Calculated properties

Ga4Zn4Mn4Sc (space group I4/mmm) by DFT-r2SCAN -> formation energy per atom -0.20 eV atom⁻¹